First-principles data

According to LDA, K2NiBr4 [I4/mmm] has a calculated bandgap of 0.0 eV. At the evGW0@PBEsol level, Zn3InAlSe6 [R3] shows a calculated bandgap of 2.5 eV. As measured, unstrained HgO (montroydite, Pnma) has a band gap of 1.9 eV. At the r²SCAN-L level, hexagonal HgO (biaxially strained by +0.75% in the (10-10) plane) shows a calculated bandgap of 1.6 eV. According to HSE06, Ir2NbGe2 [I4/mmm] (fixed Co2NbGe2 cell) has a calculated bandgap of 0.0 eV. According to HSE06, Co4PdSi5 [P4/m] has a calculated bandgap of 0.0 eV. At the HSE06 level, Ba2MnSe4 [Fmmm] (-3% uniaxial strain along [100], other dimensions held) (remark: not the ground state) shows a calculated bandgap of 0.0 eV. According to r2SCAN, Nb11Ru [Immm] (under uniaxial strain of -1.5% in the [010] direction) has a calculated bandgap of 0.0 eV. Experimentally, unstrained CuAl0.5Ga0.5Se2 (alloy) has a band gap of 2.21 eV (single crystal, 10 K, from A exciton series, wavelength-modulated reflectivity). At the SG4 level, Cu2GaAlSe4 [Aem2] (+3.6% biaxial strain in the (001) plane) shows a calculated bandgap of 0.0 eV. At the vdW-DF-cx level, RhPdIn2 [P4/mmm] (initial symmetry P4/mmm, configuration 1) shows a calculated bandgap of 0.0 eV. At the r²SCANh level, Al6P3AsSb2 [P3m1] (fixed Ga6P3AsSb2 cell) shows a calculated bandgap of 1.0 eV. According to ωB97X, C2H8BrN [C2/m] has a calculated bandgap of 10.7 eV. According to PBEsol+SOC, MnFe2Co [I4/mmm] has a calculated bandgap of 0.0 eV. At the LDA level, Hf4InC2Bi [P-6m2] shows a calculated bandgap of 0.0 eV. According to r2SCAN, V2Co4PtGeSi4 [I4mm] (under 2.5 GPa) has a calculated bandgap of 0.0 eV. At the sX-LDA level, Pb3CdS4 [P4/mmm] (P4/mmm order) shows a calculated bandgap of 0.4 eV. According to PBEsol0, Hf4SnS9Se [P3m1] (under 8 GPa) has a calculated bandgap of 1.5 eV.